Computed values

| compound | symmetry | system | method | remark | result |
|---|---|---|---|---|---|
| ordered Si0.5Ge0.5 | P2_1 | (4,4) superlattice | SevenNet-0 (machine-learned potential) | - | average volume per atom 20.2 Å³/atom |
| LaYAl2O6 | P4/mmm | (1,1) superlattice | DSH | - | reflectance R at λ = 589 nm 10.44 %; refractive index n (λ = 589 nm) 1.955; k (589 nm) 0.000 |
| VMoGe4 | Cmme | (2,2) superlattice | r2SCAN | - | density 8.194 g/cc; mean NN distance 2.653 Å; a-axis length 4.654 Å; lattice parameter b 8.194 Å; c 9.298 Å; mean separation ⟨d⟩ between molybdenum and its 10 closest neighbors 2.704 Å |
| Rb2CuAuC4 | P4/mmm | 1 + 1 superlattice | r2SCAN | doubtful: two programs disagree under PBEsol | refractive index n (λ = 589 nm) 2.462; k (589 nm) 0.014 |
| WNi3 | P4/mmm | - | PBEsol | - | average volume per atom 11.7 Å³/atom |
| HfZrCdC | Amm2 | 1 + 1 superlattice | SOGGA | - | D(E) averaged from about 0.4 eV below to about 0.4 eV above EF 0.422 states/eV per atom |
| Fe6Al2N | P4/mmm | - | HSE06 | - | calculated energy band gap 0.00 eV |
| Y3PdZn2 | P4/mmm | - | PBEsol | - | formation energy from the elements -0.54 eV per atom |